First-principles data

NaBiZn2F8 in Cmmm by r²SCAN => atomic volume 13.8 Å^3/atom
rhombohedral V₄Cr in R3̄m by r²SCAN => number of 3d electrons per vanadium atom in filled states 4.0, occupied V 3d band centre relative to EF -1.52 eV, number of 3d electrons per chromium atom in filled states 5.3, occupied Cr 3d band centre relative to EF -1.54 eV
hexagonal SrPd₃In₃ in P6₃/m by r²SCAN => plasma frequency ωp 3.66 eV, r.m.s. Fermi speed 6.84 ×10⁵ m/s, resistivity–mean free path product (ρλ) 26.7 ×10⁻¹⁶ Ω m², plasma frequency along the direction where it is lowest 2.39 eV, maximum plasma frequency 5.37 eV, product of bulk resistivity and mean free path (ρ0λ) along the optimal axis 13.5 ×10⁻¹⁶ Ω m²
orthorhombic La₃Pd₂Ga₉ in Immm by r²SCAN => calculated band gap 0.00 eV
cubic Ni₄AuIn in F4̄3m by r²SCAN + spin-orbit coupling => magnetization due to electron spin 0.27 T
tetragonal SrMgIrGe₂ in I4̄m2 by r²SCAN => average atomic basin volume of strontium from Bader analysis 18.3 Å3, average atomic basin volume of magnesium from Bader analysis 5.7 Å3, average atomic basin volume of iridium from Bader analysis 27.8 Å3, average atomic basin volume of germanium from Bader analysis 24.6 Å3
rhombohedral Ti₆BiN in R3̄m by r²SCAN => absolute value of eQV_zz/h at the bismuth nucleus 201 MHz, highest-frequency Bi NQR line 33.4 MHz, main component Vzz of the EFG tensor at N 0.75 ×10²¹ V/m², electric field gradient asymmetry η at the nitrogen nucleus 0.00, absolute value of eQV_zz/h at the nitrogen nucleus 0.369 MHz, highest-frequency N NQR line 0.276 MHz
La6NiAg2 in P21/c by r²SCAN => La 5d projected DOS at the Fermi level (states/eV per La atom) 1.27, La 4f projected DOS at the Fermi level (states/eV per La atom) 0.12, Ni 3d projected DOS at the Fermi level (states/eV per Ni atom) 0.23, Ag 4d projected DOS at the Fermi level (states/eV per Ag atom) 0.052